At the ωB97M-V/SMD//B3LYP-D4 level, the attack of H3PO4(aq) that breaks the Si–N bond of Si(OH)3-NHSi(OH)3 (a cluster representing silicon nitride) (associative pathway, 3 additional explicit waters, etchant concentration 1 mol/L) (remark: this method missed its lab check; in ωB97M-V/SMD it lies below a neighboring minimum, so is no barrier from that side) shows a relative free energy of the second transition structure (H transfer) at 25 °C, with the sum of the isolated reactants set to zero of 16.5 kJ mol⁻¹.
At the ωB97X-D3(BJ) level, gaseous IrCp(vtms)⁻ (doublet, rearranged, anion of: (cyclopentadienyl)(vinyltrimethylsilane)iridium) shows a minimum Ir-C distance of 2.071 angstrom.
According to r2SCAN+rVV10//rev-vdW-DF2, the decomposition of surface-bound HCOOH to surface-bound HCOO and H on Ru(0001) with 5.9 coadsorbed CH3 per nm² (supercell area of 1.02 nm²) (remark: the same calculation in rev-vdW-DF2 missed its lab check on clean surfaces' barriers) has a barrier height from the adsorbed reactant to the transition state of 0.14 eV, an activation barrier for the back reaction starting from separately adsorbed products of 1.58 eV and a TS energy shift, covered minus clean surface, gas-referenced of 0.03 eV.
At the optB86b-vdW on r2SCAN geometries level, Sb_i diffusion in titanium(IV) carbide (TiC) (space group No. 225) (remark: not checked against measurements) shows an E_m (3D) of 4.98 eV, a formation energy of the highest transition state for Sb migration, referenced to bulk Sb of 14.25 eV, an energy of the true interstitial relative to the lowest-energy configuration, in which it occupies a host site of 3.96 eV and an activation energy for migration as a true interstitial, with no stop on a host atom's site of 1.02 eV.
At the r²SCAN level, an In atom (bonded to 5 O; 2.68 Å from the defect) at interstitial H (charge +1; as a hydroxyl; nearest metals Ga at 2.2 Å, Zn at 2.4 Å, Zn at 2.4 Å, Zn at 2.5 Å and In at 2.7 Å) in amorphous InGaZnO4 (cooled at 3 K/ps) (remark: such values missed their lab check, which had only other elements; a learned potential made the glass) shows a C_Q (e²qQ/h) of ¹¹⁵In of 288 MHz and an electric field gradient asymmetry parameter of 0.29.
According to r²SCAN, a regular As-As bond near the Al2O3/As-terminated In0.5Ga0.5As(001) interface (1.2 Å into the In0.5Ga0.5As from interface 1, the upper As-terminated (001) face of In0.5Ga0.5As against Al2O3, total charge 0, reaction: among the atoms of As-As + NH3, a step that breaks As-Al, O-Al and N-H and forms As-H) (remark: one path at one site in one model; the products have a lower arrangement; not checked against measurements) has an energy of the reaction-path end point relative to the neutral site and NH3 at infinite separation of -0.05 eV.
According to PBEsol on HSE06 geometries, a complex of Ca substituting for Hf and Zr substituting for Hf (Ca_Hf–Zr_Hf) in monoclinic hafnium dioxide (space group No. 14) (charge -1, spin 1/2, about C1 symmetry, nucleus: Hf with 7 O at 2.03 to 2.34 Å, 2.04 Å from the atom with the most spin) (remark: this charge is never the stable one; the isotropic part lacks core polarization) has a Hf-177 isotropic HFCC of -18.0 MHz and a ¹⁷⁷Hf anisotropic hyperfine parameter b (A∥ = a + 2b) of -0.91 MHz.
At the HSE06 level, a complex of Cd substituting for Ga and Zn substituting for Ga (Cd_Ga–Zn_Ga) in gallium monophosphide (GaP) (charge -1, spin 1/2, about Cs symmetry, nucleus: P with 3 Ga at 2.34 to 2.36 Å and 1 Zn at 2.39 Å, 3.69 Å from the atom with the most spin) (remark: the isotropic part lacks core polarization) shows an A_iso(³¹P) of 90.3 MHz and a b(³¹P) (A∥ = a + 2b) of 46.9 MHz.
According to r2SCAN+rVV10, m-ZrO2 in P21/c co-substituted on the anion sublattice by N (1.56%) and Cl (1.56%) (Zr32O62NCl supercell, zero stress) has a mean static relative permittivity at constant strain of 20.3, a smallest principal component of the clamped static dielectric tensor of 16.7, an intermediate principal component of the static permittivity tensor (clamped) of 21.3 and a maximum principal static dielectric constant, strain-clamped of 22.8.
According to optB88-vdW//rev-vdW-DF2, the reaction 2 Ni(PF3)4(g) + 27 Al(CH3)3(g) + 57/2 H2(g) → Ni2Al3(s) + 24 Al(CH3)2F(g) + 33 CH4(g) + 8 PH3(g) (remark: this method missed its lab check, putting depositions too far uphill) has a ZPE-uncorrected reaction energy (electronic energies only) of -44.37 eV, a free energy of reaction, ΔG_r, at 200 °C and a partial pressure of 1 bar for each gas of -46.24 eV, a free energy of reaction, ΔG_r, at 300 °C and a partial pressure of 1 bar for each gas of -47.23 eV and a free energy of reaction, ΔG_r, at 400 °C and a partial pressure of 1 bar for each gas of -48.08 eV.
At the r2SCAN + Landauer transport level, W at the Σ5(001) twist GB in fcc Rh (substitutional solute on the Rh site, 1.38 atoms nm⁻²) (remark: this method missed its lab check on pure metals' clean boundaries; may not be converged) shows a solute contribution to the specific grain boundary resistance of 0.041 fΩ m², a specific resistance (resistance × area) of 0.439 fΩ m², a mean reflection coefficient for electrons of 51.1 % and a Landauer–Büttiker conductance per unit area of 1.164 ×10¹⁵ S/m².
According to r2SCAN on HSE06 geometries, a complex of Fe substituting for Ga and N substituting for O (Fe_Ga–N_O) in monoclinic gallia (charge +1, spin 5/2, on the Ga site with 6 O at a mean 2.00 Å and the O site with 3 Ga at a mean 1.87 Å, about Cs symmetry, nucleus: O with 2 Ga at 1.83 to 1.95 Å and 1 Fe at 1.94 Å, 1.94 Å from the atom with the most spin, mean of 2 alike) (remark: in a test radical the isotropic part was over 25% off the all-electron value) has a ¹⁷O A_iso of -16.1 MHz and an anisotropic ¹⁷O hyperfine coupling constant b (A∥ = a + 2b) of -2.02 MHz.